With harmonic transition-state theory on optB88-vdW//rev-vdW-DF2, we obtain for the reaction MoH2Cp2* + H* → MoH2(Cp)* + CpH* on Si-terminated Mo3Si(110) (remark: the same calculation in rev-vdW-DF2 missed its lab check on barriers; the saddle is only one stage's, and another may be higher; DFT didn't follow the whole path) a log10(kf/s⁻¹) at 200 °C, per site at unit coverages of 6.9, a log10(kf/s⁻¹) at 300 °C, per site at unit coverages of 8.0, a log10(kf/s⁻¹) at 400 °C, per site at unit coverages of 8.8 and a lg(k_rev/s⁻¹) at 300 °C, site-normalised, unit coverages of -4.4.
With HSE06 on r²SCAN geometries, we obtain for the nearest metal to an H on metal at an O vacancy holding one H (charge -1; with two electrons trapped on metals) in amorphous In-Zn oxide (In:Zn = 1:5) (remark: such values missed their lab check; a learned potential made the glass; most sites may ionize in a larger cell; most sites are probably less stable than at charge +1) a mean abs(C_Q) of ⁶⁷Zn for 4 sites with Zn as that atom of 13.6 MHz, a min abs(C_Q) of ⁶⁷Zn over 4 sites where the atom is Zn of 12.6 MHz, an unsigned ⁶⁷Zn QCC (C_Q), max. over 4 Zn sites of 15.0 MHz and a variability (1 SD) in the magnitude of the ⁶⁷Zn QCC (C_Q) across 4 Zn-occupied sites of 1.1 MHz.
With DFT-HSE06, we obtain for the carbon interstitial (C_i) in the vicinity of the SiO₂–4H-SiC(11̄00) interface (0.1 Å into the amorphous SiO2 from interface 1, bonded to 1 C + 1 O + 1 Si at charge +2, bonded to 1 C + 3 Si at charge -2) (remark: one site in one model; this method missed its lab check) an A_iso(C1̄3) at the site of maximum spin density, q = -1 of 78.4 MHz.
Calculations on a complex of a missing Zn atom and an Al-for-Zn substitution in wurtzite ZnO (charge 0, spin 1/2, about C1 symmetry, nucleus: Zn with 4 O at 1.97 to 1.98 Å, 4.81 Å from the atom with the most spin) with r²SCAN on HSE06 geometries (remark: the isotropic part lacks core polarization) yield a ⁶⁷Zn Fermi contact parameter a of -3.80 MHz and an axial hyperfine parameter b(⁶⁷Zn) (where A∥ = a + 2b) of 0.58 MHz.
Calculations on a complex of H at an interstitial site and a C-for-Si substitution in beta-Si₃N₄ [#176] (net magnetization 0 μB (q = +1), 1 μB (q = 0)) with DD-r²SCAN (remark: one charge is never the lowest (negative U); such values missed their lab check) yield a reorganization energy in charge state +1, from the optimized geometry of charge state 0 of 1.33 eV and a reorganization energy in charge state 0, from the optimized geometry of charge state +1 of 1.07 eV.
With rev-vdW-DF2, we obtain for the reaction RuF* → Ru* + F* on Ru(0001) precovered with 7.9 SiF per nm² (1.02 nm² cell) (remark: the layer has a lower arrangement that the search missed; the barrier may be too high, as the path starts above the reactants' lowest state; counts from the reactant's rearranged layer; the top may be too high, as its layer is in a higher form than the reactant's; the search may have missed a lower arrangement of the layer; a lower path, on which other bonds change too, may exist) a length of the breaking Ru-F bond in the transition state of 4.67 Å, a modulus of the imaginary harmonic frequency of the transition structure on a rigid slab of 88 1/cm, a Q_ads^TS (Bader, net) of -0.98 e and a zero-point energy correction to the forward activation energy of -0.02 eV.
With LAK on r²SCAN geometries, we obtain for a Ga atom (bonded to 4 O; 2.51 Å from the defect) at an O vacancy holding one H (charge +1; as H on metal; the missing O was bonded to 2 Ga and 2 Zn; nearest metals Ga at 1.8 Å, Zn at 2.0 Å, Ga at 2.5 Å, Zn at 2.7 Å and Zn at 2.9 Å) in amorphous gallium zinc oxide with an atomic Ga:Zn ratio of 1:1 (remark: such values missed their lab check; a learned potential made the glass) a nuclear quadrupole coupling constant C_Q of ⁷¹Ga of 16.5 MHz.
With detailed balance with unit sticking on r²SCAN+rVV10//rev-vdW-DF2, we obtain for adsorbed cyclopentadiene (C5H6) on Pt(111) (remark: the same calculation in rev-vdW-DF2 missed its lab check on binding energies) a log10 k_des (s⁻¹) at 200 °C of -10.7, a log10 k_des (s⁻¹) at 300 °C of -5.6 and a log10 k_des (s⁻¹) at 400 °C of -2.0.
With HISS, we obtain for the F_O defect in a-In-Ga-O (In/Ga = 1/5) (site mean) (remark: a learned potential made the glass; not checked against measurements; some of its traps are shallow in r2SCAN, and may ionise in a larger cell) a (+/-) thermodynamic transition level below the conduction band edge of -0.12 eV.
With ωB97X-D3(BJ), we obtain for the transition state for the gas-phase addition reaction MoO₂F₂ + H₂O → MoO(OH)₂F₂ (singlet-state reaction) an absolute value of the imaginary frequency of 1476 1/cm and a sum of Hirshfeld atomic charges Σq over the fragment from reactant 1 of -0.02 e.
Calculations on an O-for-N substitution in zinc-blende BN with DD-RSH-CAM yield an O–B nearest-neighbour bond length for charge -1 of 1.52 Å and a displacement of O from the lattice site in charge state -1 of 0.18 Å.
With DFT-PBEsol, we obtain for vacancy-mediated Sn diffusion on the W sublattice in bcc W (path: the lowest for long-range travel) (remark: this method missed its lab check) a ΔP_min, lowest principal value of the transition-state elastic dipole tensor less the orientational average of the ground-state one (P > 0 for expansion) of -3.9 eV, a middle principal value of the elastic dipole difference between the transition state and the orientational average of the ground state, positive for expansion of 1.7 eV and a largest principal value of the saddle-point elastic dipole tensor relative to the orientationally averaged ground-state dipole tensor (positive for lattice expansion) of 6.5 eV.
Calculations on the gas-phase silylation MoOCl4 + Si2Cl6 → MoO(SiCl3)Cl3 + SiCl4 with PW6B95-D3(BJ)//ωB97X-D3(BJ) (remark: not checked against measurements) yield an activation enthalpy at 298 K relative to the separated reactants on the singlet surface of 162.8 kJ/mol.
Calculations on Ti randomly substituted for Si in TiSi [#62] (12.0 defects per 100 lattice sites, i.e. 24% of the Si sublattice) with DFT-PBEsol (remark: the lattice partly rebuilt itself on relaxing; a cell changed shape, which a film might not allow) yield a D_calc of 4.42 g/cm3 and a volumetric strain with respect to the ideal crystal with an equal number of sites (error bar of at least 0.5 percentage points) of 4.3 %.
With transition-state theory on HSE06-D3(BJ)//r²SCAN+rVV10 with a ωB97M-V cluster correction, we obtain for the etch step (*O)3SiF + PF5(g) → (*O)2SiF2 + *OPF4 (PF5 breaking the Si-O back bond) on amorphous SiO2 with 4.1 OH per nm² (at the Si that starts bonded to F at 1.56, O at 1.61, O at 1.62 and O at 1.63 Å, whose 1.61 Å bond breaks, 1.45 nm² cell) (remark: r2SCAN+rVV10 missed its lab check on barriers; one patch of a glass that a learned potential made; one site of one small amorphous model; the surface is metastable, as it has a lower form) a common logarithm of the rate in s⁻¹ per empty site for crossing the barrier from the gas at 1 Torr and 25 °C of -11.2, a common logarithm of the rate in s⁻¹ per empty site for crossing the barrier from the gas at 1 Torr and 250 °C of -6.6, a common logarithm of the rate in s⁻¹ per empty site for crossing the barrier from the gas at 1 Torr and 600 °C of -4.0, a log10 of the elementary-step rate constant in s⁻¹ from the adsorbed state at T = 25 °C of -11.1, a log10 of the elementary-step rate constant in s⁻¹ from the adsorbed state at T = 250 °C of -1.9 and a log10 of the elementary-step rate constant in s⁻¹ from the adsorbed state at T = 600 °C of 3.0.
With transition-state theory on optB88-vdW//r²SCAN+rVV10, we obtain for the reaction MoOF4 → MoOF3* + F* at a full inhibitor layer of acetylacetone (enol) (bound by Hacac → C5H7O2* + ½ H2; 3.3 per nm²) on bare Mo(110) (1.54 nm² cell, gas at 10 Pa) (remark: not checked against measurements; each molecule is taken to wait as the bound ion; from a constrained structure, not a true saddle; other bonds change too; the adsorbed precursor is ionized, so this holds only at about one per cell; the top may be a constrained point on the way into the layer; with estimated vibrations) an activation energy of the reaction from the adsorbed state, from the local Arrhenius slope at 400 °C of 1.87 eV, a decadic logarithm of the rate coefficient in s⁻¹ for reaction out of the adsorbed state at 400 °C of -1.7 and a lg(rf / s⁻¹) per site, reverse reaction excluded, T = 400 °C of -5.0.